Computed values

gaseous YHEt2, name: diethylhydridoyttrium by ωB97M-V without VV10//ωB97X-D3(BJ) -> μ 3.02 D
gaseous SnCl4(py), py: pyridine by PBE0-D3(BJ) -> electric dipole moment 8.61 D, E_HOMO -8.38 eV, computed E_gap (HOMO-LUMO) 5.93 eV, zero point energy 252.9 kJ mol⁻¹, standard molar entropy S°_m(298 K) 491 J/(mol K), calculated harmonic wavenumber of the strongest IR absorption band 376 cm⁻¹